Calculated properties

DFT (r2SCAN) run on CaRu4Ge6 (I-42m) finished: calculated E_gap = 0.00 eV
WC run on Ga2Al2NP3 (0 1 0) surface (Cm), 9.1 Å slab (remark: doubtful: it includes the strain energy of another functional's geometry) finished: surface energy per unit area = 0.75 J/m^2